First-principles data

According to r2SCAN+rVV10, Ba2NaNCl2 in P63/mmc, #194 has a magnetic moment of 0.00 μB per atom.

At the r²SCAN level, HfSCl in Pmmn, #59 shows a magnetic moment of 0.00 μB per atom.

At the vdW-DF3-opt2 level, TlOsOBr4 in C2/m shows a magnetic moment of 0.00 μB per atom.

According to HSE06, ordered Na0.5Li0.5CuTe in P4mm, #99 has a magnetic moment of 0.00 μB per atom.

At the HSE06 level, LuZrTaO6 in Cm shows a magnetic moment of 0.00 μB per atom.

At the r²SCAN level, merwinite (MgCa3Si2O8) shows a magnetic moment of 0.00 μB per atom.

According to PBE, SnNb2B2 in P-6m2, #187 has a magnetic moment of 0.00 μB per atom.

According to PBE, Bi3AgTe2S3 in P3m1, #156 has a magnetic moment of 0.00 μB per atom.

At the r²SCAN level, Pb2CrTiO6 in I4mm shows a magnetic moment of 0.00 μB per atom.

At the r2SCAN+U level, TiMn3O6 in P1, #1 shows a magnetic moment of 0.00 μB per atom.

At the r²SCAN level, Mn5Sb2O12 in I41/acd (remark: the magnetic order is undecided) shows a magnetic moment of 0.00 μB per atom.

At the r²SCAN level, BeCu2Y2Si3 in Amm2, #38 shows a magnetic moment of 0.00 μB per atom.